Simulation summary

r2SCAN predicts that a dilute Cu solute in RuRh3 in Pm-3m has a heat of solution of Cu of -0.32 eV, a heat of solution of Cu at saturation of -0.32 eV, a change of volume by one atom of Cu of -1.2 Å³ and an excess of the heat at saturation over that from the element of 0.00 eV.

r2SCAN predicts that Cu at infinite dilution in ZnZr8N4 in I4/m has a heat of solution of Cu of 0.11 eV, a heat of solution of Cu at saturation of 0.51 eV, a change of volume by one atom of Cu of -2.7 Å³ and an excess of the heat at saturation over that from the element of 0.41 eV.

r2SCAN predicts that a dilute Cu solute in Hf2ZrB6 in P6/mmm has a heat of solution of Cu of 0.86 eV, a heat of solution of Cu at saturation of 1.12 eV, a change of volume by one atom of Cu of 9.4 Å³ and an excess of the heat at saturation over that from the element of 0.26 eV.

r2SCAN gives Cu at infinite dilution in Ta2Nb5Co6 in R-3m a heat of solution of Cu of 0.01 eV, a heat of solution of Cu at saturation of 0.02 eV, a change of volume by one atom of Cu of 2.2 Å³ and an excess of the heat at saturation over that from the element of 0.02 eV.

r2SCAN gives a dilute Cu solute in CoIr2 in Immm a heat of solution of Cu of 0.32 eV, a heat of solution of Cu at saturation of 0.32 eV, a change of volume by one atom of Cu of 0.8 Å³ and an excess of the heat at saturation over that from the element of 0.00 eV.

r2SCAN gives a dilute Cu solute in ScHf6N8 in Fm-3m a heat of solution of Cu of 2.28 eV, a heat of solution of Cu at saturation of 2.28 eV, a change of volume by one atom of Cu of 3.4 Å³ and an excess of the heat at saturation over that from the element of 0.00 eV.

r2SCAN predicts that Cu at infinite dilution in Ru3Rh2 in P21/m has a heat of solution of Cu of 0.39 eV, a heat of solution of Cu at saturation of 0.39 eV, a change of volume by one atom of Cu of -1.2 Å³ and an excess of the heat at saturation over that from the element of 0.00 eV.

r2SCAN predicts that a dilute Cu solute in TaMoN in P4/nmm has a heat of solution of Cu of 1.09 eV, a heat of solution of Cu at saturation of 1.09 eV, a change of volume by one atom of Cu of 0.0 Å³ and an excess of the heat at saturation over that from the element of 0.00 eV.

r2SCAN predicts that a dilute Cu solute in Co25Ni4 in I-43m has a heat of solution of Cu of 0.09 eV, a heat of solution of Cu at saturation of 0.09 eV, a change of volume by one atom of Cu of 1.1 Å³ and an excess of the heat at saturation over that from the element of 0.00 eV.

r2SCAN gives Cu at infinite dilution in Ru5Rh4 in I4/mmm a heat of solution of Cu of 0.51 eV, a heat of solution of Cu at saturation of 0.51 eV, a change of volume by one atom of Cu of -0.9 Å³ and an excess of the heat at saturation over that from the element of 0.00 eV.

r2SCAN predicts that Cu at infinite dilution in Fe2CoSn in F-43m has a heat of solution of Cu of -0.27 eV, a heat of solution of Cu at saturation of -0.27 eV, a change of volume by one atom of Cu of 1.9 Å³ and an excess of the heat at saturation over that from the element of 0.00 eV.

r2SCAN gives a dilute Cu solute in Ta2W in I4/mmm a heat of solution of Cu of 0.48 eV, a heat of solution of Cu at saturation of 0.48 eV, a change of volume by one atom of Cu of -2.8 Å³ and an excess of the heat at saturation over that from the element of 0.00 eV.

r2SCAN gives Cu at infinite dilution in Nb13Pt3 in Amm2 a heat of solution of Cu of 0.06 eV, a heat of solution of Cu at saturation of 0.06 eV, a change of volume by one atom of Cu of -2.0 Å³ and an excess of the heat at saturation over that from the element of 0.00 eV.

r2SCAN predicts that Cu at infinite dilution in Ta16W11Os5 in Im-3m has a heat of solution of Cu of 0.64 eV, a heat of solution of Cu at saturation of 0.64 eV, a change of volume by one atom of Cu of -2.8 Å³ and an excess of the heat at saturation over that from the element of 0.00 eV.

r2SCAN predicts that Cu at infinite dilution in Ti2CN in P4/mmm has a heat of solution of Cu of 2.97 eV, a heat of solution of Cu at saturation of 2.97 eV, a change of volume by one atom of Cu of 8.8 Å³ and an excess of the heat at saturation over that from the element of 0.00 eV.

r2SCAN gives a dilute Cu solute in V8C7 in P4332 a heat of solution of Cu of 2.67 eV, a heat of solution of Cu at saturation of 2.67 eV, a change of volume by one atom of Cu of 0.3 Å³ and an excess of the heat at saturation over that from the element of 0.00 eV.

r2SCAN predicts that Cu at infinite dilution in Ir3Si2 in P-3m1 has a heat of solution of Cu of 0.75 eV, a heat of solution of Cu at saturation of 0.75 eV, a change of volume by one atom of Cu of -0.5 Å³ and an excess of the heat at saturation over that from the element of 0.00 eV.

r2SCAN gives Cu at infinite dilution in Nb3AlC in Cmcm a heat of solution of Cu of 0.40 eV, a heat of solution of Cu at saturation of 0.86 eV, a change of volume by one atom of Cu of -3.0 Å³ and an excess of the heat at saturation over that from the element of 0.46 eV.

r2SCAN predicts that Cu at infinite dilution in HfZrC2 in P4/mmm has a heat of solution of Cu of 2.15 eV, a heat of solution of Cu at saturation of 2.18 eV, a change of volume by one atom of Cu of 9.8 Å³ and an excess of the heat at saturation over that from the element of 0.03 eV.

r2SCAN predicts that Cu at infinite dilution in NbPt2 in Immm has a heat of solution of Cu of 0.02 eV, a heat of solution of Cu at saturation of 0.12 eV, a change of volume by one atom of Cu of -2.4 Å³ and an excess of the heat at saturation over that from the element of 0.11 eV.

r2SCAN predicts that Cu at infinite dilution in TaWMo in Fmm2 has a heat of solution of Cu of 1.35 eV, a heat of solution of Cu at saturation of 1.35 eV, a change of volume by one atom of Cu of -4.0 Å³ and an excess of the heat at saturation over that from the element of 0.00 eV.

PBEsol predicts that Cu at infinite dilution in Ru5Rh in Cm has a heat of solution of Cu of 0.75 eV, a heat of solution of Cu at saturation of 0.75 eV, a change of volume by one atom of Cu of -1.1 Å³ and an excess of the heat at saturation over that from the element of 0.00 eV.

r2SCAN gives a dilute Cu solute in Ta2WOs in Fm-3m a heat of solution of Cu of 0.37 eV, a heat of solution of Cu at saturation of 0.37 eV, a change of volume by one atom of Cu of -2.6 Å³ and an excess of the heat at saturation over that from the element of 0.00 eV.

r2SCAN predicts that Cu at infinite dilution in Hf3TaFe8 in P3m1 has a heat of solution of Cu of 0.52 eV, a heat of solution of Cu at saturation of 0.55 eV, a change of volume by one atom of Cu of -0.7 Å³ and an excess of the heat at saturation over that from the element of 0.03 eV.

r2SCAN predicts that a dilute Cu solute in TaMo2 in Fmmm has a heat of solution of Cu of 1.25 eV, a heat of solution of Cu at saturation of 1.25 eV, a change of volume by one atom of Cu of -4.4 Å³ and an excess of the heat at saturation over that from the element of 0.00 eV.

r2SCAN gives Cu at infinite dilution in MoRu3 in P63/mmc a heat of solution of Cu of 0.34 eV, a heat of solution of Cu at saturation of 0.34 eV, a change of volume by one atom of Cu of -1.6 Å³ and an excess of the heat at saturation over that from the element of 0.00 eV.

r2SCAN predicts that Cu at infinite dilution in Ti5MoN6 in C2/m has a heat of solution of Cu of 1.40 eV, a heat of solution of Cu at saturation of 1.40 eV, a change of volume by one atom of Cu of 0.2 Å³ and an excess of the heat at saturation over that from the element of 0.00 eV.

r2SCAN gives Cu at infinite dilution in Co8Ga in I4/mmm a heat of solution of Cu of 0.27 eV, a heat of solution of Cu at saturation of 0.27 eV, a change of volume by one atom of Cu of -2.1 Å³ and an excess of the heat at saturation over that from the element of 0.00 eV.

r2SCAN gives Cu at infinite dilution in Hf3VMn8 in P3m1 a heat of solution of Cu of 0.09 eV, a heat of solution of Cu at saturation of 0.37 eV, a change of volume by one atom of Cu of -0.3 Å³ and an excess of the heat at saturation over that from the element of 0.28 eV.

r2SCAN gives Cu at infinite dilution in HfNbC in Pmn21 a heat of solution of Cu of 2.74 eV, a heat of solution of Cu at saturation of 2.83 eV, a change of volume by one atom of Cu of -4.3 Å³ and an excess of the heat at saturation over that from the element of 0.09 eV.

r2SCAN gives Cu at infinite dilution in ScTi9N9 in P-1 a heat of solution of Cu of 2.72 eV, a heat of solution of Cu at saturation of 2.72 eV, a change of volume by one atom of Cu of 0.5 Å³ and an excess of the heat at saturation over that from the element of 0.00 eV.

r2SCAN gives a dilute Cu solute in CoRu in Pmma a heat of solution of Cu of 0.36 eV, a heat of solution of Cu at saturation of 0.36 eV, a change of volume by one atom of Cu of 1.4 Å³ and an excess of the heat at saturation over that from the element of 0.00 eV.